Calculated properties

| Compound | Symmetry | Case | Functional | Remark | Result |
|---|---|---|---|---|---|
| theta-alumina | - | Hf_Al-H_i, charge +1, spin 1/2, on the Al site with 6 O at a mean 1.93 Å, about Cs symmetry, nucleus: O with 3 Al at 1.77 to 1.88 Å, 2.88 Å from the atom with the most spin | PBEsol on HSE06 geometries | this charge is never the stable one | ¹⁷O Fermi contact term -55.5 MHz; ¹⁷O dipolar hyperfine coupling T (A∥ = a_iso + 2T) -5.87 MHz; ¹⁷O NQCC 3.17 MHz; spin-up minus spin-down electron count in the atom's Voronoi cell 0.049 electrons |
| rutile tin dioxide | P4_2/mnm | Ta_Sn-V_Sn, charge -2, spin 1/2, about C1 symmetry, nucleus: O with 3 Sn at 2.07 to 2.08 Å, 2.63 Å from the atom with the most spin | r2SCAN on HSE06 geometries | in a test radical the isotropic part was over 25% off the all-electron value | ¹⁷O Fermi contact term -15.8 MHz; ¹⁷O dipolar hyperfine coupling T (A∥ = a_iso + 2T) -14.5 MHz |
| anatase titanium dioxide | - | Co_Ti defect, charge +2, spin 3/2, about C1 symmetry, nucleus: O with 1 Co at 1.83 Å and 2 Ti at 2.16 to 2.32 Å, 1.83 Å from the atom with the most spin | r2SCAN on HSE06 geometries | a lower, rearranged state exists; in a test radical the isotropic part was over 25% off the all-electron value | ¹⁷O Fermi contact term -32.5 MHz; ¹⁷O dipolar hyperfine coupling T (A∥ = a_iso + 2T) -37.9 MHz |
| monoclinic HfO2 | P21/c | Lu on Hf's site next to Ti on Hf's site, charge +2, spin 3/2, about C1 symmetry, nucleus: O with 2 Hf at 2.17 to 2.19 Å, 1 Ti at 2.21 Å and 2 O at 2.47 to 2.48 Å, 2.47 Å from the atom with the most spin | DD-PBE0 on HSE06 geometries | - | ¹⁷O Fermi contact term -14.3 MHz; ¹⁷O dipolar hyperfine coupling T (A∥ = a_iso + 2T) -39.1 MHz; ¹⁷O NQCC -13.3 MHz; spin-up minus spin-down electron count in the atom's Voronoi cell 0.783 electrons |